* TS2, oxidation of Si-Si by H₂SO₅ in water, cluster SiH₂F-SiH₃ (silicon model), 3 further explicit waters, etchant at 1 mol/L, its parts already together, multistep oxidation; at this point: Si-O forms, Si-Si breaks, O-O breaks and 2 H transfers: ωB97M-V/SMD//B3LYP-D4 WBI of the Si–Si bond to the leaving group 0.76, IAO charge on the central Si atom 1.01 e, intrinsic atomic orbital (IAO) charge of the departing silicon 0.34 e
* the first intermediate in the aqueous cleavage of the Si-Si bond of Si(OH)3-Si(OH)3 (a cluster model of silicon) by F⁻, 3 further explicit waters, etchant at 1 mol/L, associative path; at this point: adduct: ωB97M-V/SMD//B3LYP-D4 WBI of the Si–Si bond to the leaving group 0.79, IAO charge on the central Si atom 1.44 e, intrinsic atomic orbital (IAO) charge of the departing silicon 1.43 e, Wiberg bond order of the new Si–F bond 0.39
* first transition state of aqueous hydrolytic scission of the Si-Si bond in SiF₃-SiH₂OH, a silicon cluster model, 3 further explicit waters, in pure water, associative path; at this point: Si-O forms and H transfer: ωB97M-V/SMD//B3LYP-D4 WBI of the Si–Si bond to the leaving group 0.86, IAO charge on the central Si atom 1.61 e, intrinsic atomic orbital (IAO) charge of the departing silicon 0.77 e, Wiberg bond order of the Si–O bond being formed 0.45
* third transition state in the aqueous cleavage of the Si-Si bond of SiH2(NH2)-SiH3 (a cluster model of silicon-rich nitride) by F⁻, 3 further explicit waters, etchant at 1 mol/L, associative path; at this point: Si-O forms: ωB97M-V/SMD//B3LYP-D4 WBI of the Si–Si bond to the leaving group 0.91, IAO charge on the central Si atom 0.92 e, intrinsic atomic orbital (IAO) charge of the departing silicon 0.30 e, Wiberg bond order of the Si–O bond being formed 0.15